The reaction O-H* + Ru(tmm)(CO)3 → O-Ru(CO)3(tmm·H)* (Ru(tmm)(CO)3 = tricarbonyl(trimethylenemethane)ruthenium) at a full inhibitor layer of butylphosphonic acid (bound by BuPO3H2 + OH* → PC4H10O3* + H2O; 3.4 per nm²) on non-crystalline SiO2 with 4.1 surface OH groups per square nanometer (1.45 nm² cell, gas at 10 Pa) was studied in transition-state theory on optB88-vdW//r2SCAN+rVV10 (remark: not checked against measurements; a structure isn't fully relaxed; from a constrained structure, not a true saddle; one patch of a glass that a learned potential made; the slab has a lower form; with estimated vibrations), where its log10 of the rate constant of the reaction from the adsorbed state in s⁻¹ (250 °C) equals -21.2.